* Mo [Im-3m], Si-F pair (Si on Mo's site and F off-centre on a vacant Mo site), 108-site supercell: RPBE on rescaled r²SCAN geometries (remark: the same calculation in r2SCAN missed its lab check on indium's pairs in Cu and Ag; may include binding to the vacancy beside F) binding energy (of the most stable configuration found, positive if they attract) 0.310 eV